Calculated properties

An O atom (neighbours Zn at 1.93 Å (which has 4 O), Zn at 1.95 Å (4 O), In at 2.14 Å (6 O), Ga at 2.16 Å (5 O); 3.12 Å from the defect) at an O vacancy (charge 0; the missing O was bonded to 1 Ga and 2 Zn; nearest metals Ga at 1.6 Å, Zn at 1.6 Å, Zn at 2.8 Å, Zn at 3.0 Å and Zn at 3.3 Å) in amorphous phase of In-Ga-Zn-O with 2:1:1 cation stoichiometry (1 eV line broadening, absolute energy scale set by the measured peak of ZnO) was studied in LAK with a full core hole on r2SCAN geometries (remark: such values missed their lab check; a learned potential made the glass), where its energy of the 5th of 5 peaks in the oxygen K-edge X-ray absorption spectrum equals 547.1 eV.
Within r2SCAN with half a core hole, an O atom (neighbours Zn at 1.91 Å (which has 3 O), Ga at 1.93 Å (4 O), Zn at 1.99 Å (4 O), Zn at 2.17 Å (4 O); 2.67 Å from the defect) at an O vacancy (charge 0; the missing O was bonded to 1 Ga and 3 Zn; nearest metals Zn at 1.5 Å, Ga at 1.5 Å, Zn at 2.0 Å, Zn at 2.3 Å and Zn at 3.4 Å) in amorphous phase of In-Ga-Zn-O with 1:3:6 cation stoichiometry (1 eV line broadening, absolute energy scale set by the measured peak of ZnO) (remark: such values missed their lab check; a learned potential made the glass) is found to have an energy of the 5th of 5 peaks in the oxygen K-edge X-ray absorption spectrum of 541.1 eV.
Within r2SCAN with half a core hole, an O atom (of a hydroxyl; neighbours Ga at 1.96 Å (which has 5 O), In at 2.37 Å (5 O), In at 2.40 Å (6 O); H at 0.976 Å; 0.98 Å from the defect) at interstitial H (charge +1; as a hydroxyl; nearest metals Ga at 2.4 Å, In at 2.6 Å, In at 2.7 Å, In at 3.0 Å and Ga at 3.3 Å) in amorphous phase of In-Ga-Zn-O with 2:2:1 cation stoichiometry (1 eV line broadening, absolute energy scale set by the measured peak of ZnO) (remark: such values missed their lab check; a learned potential made the glass; includes a lasting rearrangement of the glass) is found to have an energy of the 5th of 5 peaks in the oxygen K-edge X-ray absorption spectrum of 545.9 eV.
An O atom (neighbours In at 2.08 Å (which has 6 O), In at 2.12 Å (5 O), In at 2.17 Å (5 O)) in amorphous phase of In-Ga-Zn-O with 10:1:1 cation stoichiometry (quenched sample no. 4, free of defects, convolved with a 1 eV broadening function, energies calibrated on the observed peak of ZnO) was studied in r2SCAN with a full core hole (remark: such values missed their lab check; a learned potential made the glass), where its energy of the 5th of 5 peaks in the oxygen K-edge X-ray absorption spectrum equals 544.2 eV.
An O atom (neighbours Ga at 1.88 Å (which has 5 O), Zn at 1.93 Å (4 O), In at 2.06 Å (5 O)) in amorphous In-Ga-Zn oxide (In:Ga:Zn = 1:1:4) (defect-free, quenched sample 1, 1 eV broadening, energy scale calibrated to ZnO's measured peak) was studied in r2SCAN with half a core hole (remark: such values missed their lab check; a learned potential made the glass), where its energy of the 5th of 5 peaks in the oxygen K-edge X-ray absorption spectrum equals 546.9 eV.
Within LAK with a full core hole on r2SCAN geometries, an O atom (neighbours Ga at 1.89 Å (which has 5 O), Zn at 2.08 Å (5 O), In at 2.10 Å (6 O), In at 2.26 Å (6 O)) in amorphous phase of In-Ga-Zn-O with 4:2:3 cation stoichiometry (quenched sample no. 4, free of defects, convolved with a 1 eV broadening function, energies calibrated on the observed peak of ZnO) (remark: such values missed their lab check; a learned potential made the glass) is found to have an energy of the 5th of 5 peaks in the oxygen K-edge X-ray absorption spectrum of 546.8 eV.
Within LAK with a full core hole on r2SCAN geometries, an O atom (neighbours Ga at 1.86 Å (which has 5 O), In at 2.08 Å (5 O), In at 2.08 Å (5 O)) in amorphous phase of In-Ga-Zn-O with 1:2:1 cation stoichiometry (quenched sample no. 2, free of defects, convolved with a 1 eV broadening function, energies calibrated on the observed peak of ZnO) (remark: such values missed their lab check; a learned potential made the glass) is found to have an energy of the 5th of 5 peaks in the oxygen K-edge X-ray absorption spectrum of 546.4 eV.
Within r2SCAN with half a core hole, an O atom (neighbours Ga at 1.89 Å (which has 4 O), In at 2.08 Å (4 O), In at 2.18 Å (5 O); 2.12 Å from the defect) at an O vacancy (charge +2; the missing O was bonded to 2 In and 1 Ga; nearest metals In at 2.2 Å, In at 2.4 Å, Ga at 2.8 Å, Ga at 3.1 Å and Ga at 3.4 Å) in amorphous In-Ga oxide (In:Ga = 1:1) (1 eV broadening, energy scale calibrated to ZnO's measured peak) (remark: such values missed their lab check; a learned potential made the glass; includes a lasting rearrangement of the glass) is found to have an energy of the 5th of 6 peaks in the oxygen K-edge X-ray absorption spectrum of 544.4 eV and an energy of the 6th of 6 peaks in the oxygen K-edge X-ray absorption spectrum of 547.0 eV.